According to GGA-PBEsol, a dilute Ga solute in B20 CrGe (P213) has an enthalpy of solution of Ga of 0.32 eV, a Ga dissolution enthalpy under solute-saturated conditions of 0.46 eV, a misfit volume of Ga of 0.0 Å³ and a heat of solution at saturation minus that from the element of 0.14 eV.

At the r²SCAN level, a dilute Ga dopant in cubic Fe-Co compound FeCo7 (Fm-3m, #225) shows an enthalpy of solution of Ga of -0.38 eV, a Ga dissolution enthalpy under solute-saturated conditions of 0.24 eV and a misfit volume of Ga of 1.5 Å³.

At the r²SCAN level, a dilute Ga dopant in hexagonal tricobalt nitride shows an enthalpy of solution of Ga of 0.48 eV, a Ga dissolution enthalpy under solute-saturated conditions of 1.79 eV and a misfit volume of Ga of 2.5 Å³.

At the r²SCAN level, a dilute Ga dopant in rhombohedral manganese iron silicide Mn3FeSi4 (R3, #146) shows an enthalpy of solution of Ga of 0.39 eV, a Ga dissolution enthalpy under solute-saturated conditions of 0.44 eV, a misfit volume of Ga of 4.3 Å³ and a heat of solution at saturation minus that from the element of 0.05 eV.

According to r²SCAN, a dilute Ga dopant in hR24-tungsten triboride has an enthalpy of solution of Ga of 2.99 eV, a Ga dissolution enthalpy under solute-saturated conditions of 2.99 eV and a misfit volume of Ga of 1.6 Å³.

At the r²SCAN level, a dilute Ga dopant in monoclinic iron cobalt boride FeCo3B4 (Pm, #6) shows an enthalpy of solution of Ga of 1.43 eV, a Ga dissolution enthalpy under solute-saturated conditions of 1.49 eV and a misfit volume of Ga of 2.9 Å³.

According to r²SCAN, a dilute Ga dopant in orthorhombic scandium titanium nitride ScTi2N3 (Immm, #71) has an enthalpy of solution of Ga of 1.31 eV, a Ga dissolution enthalpy under solute-saturated conditions of 1.58 eV and a misfit volume of Ga of 0.8 Å³.

At the r²SCAN level, a dilute Ga solute in LaNi2Ge3 (I4/mmm) shows an enthalpy of solution of Ga of -0.56 eV, a Ga dissolution enthalpy under solute-saturated conditions of -0.20 eV, a misfit volume of Ga of 5.9 Å³ and a heat of solution at saturation minus that from the element of 0.36 eV.

At the r²SCAN level, a dilute Ga dopant in orthorhombic Co6GeB2 (Immm, #71) shows an enthalpy of solution of Ga of -0.31 eV, a Ga dissolution enthalpy under solute-saturated conditions of 0.07 eV and a misfit volume of Ga of 0.2 Å³.

According to r²SCAN, a dilute Ga dopant in orthorhombic platinum silicide PtSi2 (Pnnm, #58) has an enthalpy of solution of Ga of 0.17 eV, a Ga dissolution enthalpy under solute-saturated conditions of 0.55 eV, a misfit volume of Ga of 2.8 Å³ and a heat of solution at saturation minus that from the element of 0.38 eV.

According to r²SCAN, a dilute Ga dopant in hexagonal hafnium vanadium boride HfVB4 (P6/mmm, #191) has an enthalpy of solution of Ga of 1.82 eV, a Ga dissolution enthalpy under solute-saturated conditions of 1.82 eV and a misfit volume of Ga of -2.0 Å³.

At the r²SCAN level, a dilute Ga solute in Ta2Mo2C3 (C2/m) shows an enthalpy of solution of Ga of 2.27 eV, a Ga dissolution enthalpy under solute-saturated conditions of 2.78 eV and a misfit volume of Ga of -0.8 Å³.